Simulation summary

At the HSE06+BSE level, B5AlN4P2 in No. 146 shows a R at 589 nm of 21.14 % and an optical constant n at 589 nm of 2.702.
At the DFT (LDA) level, CdO in Fm-3m (+0.8% biaxial strain in the (001) plane) shows a DOS within ~0.2 eV of E_F of 0.230 states/eV per atom, an average electron speed at the Fermi level of 2.258 10⁵ m/s, an energy relative to the unstrained structure of 1.280 meV atom⁻¹ and an avg. in-plane stress (+ = tension) of 2.029 GPa.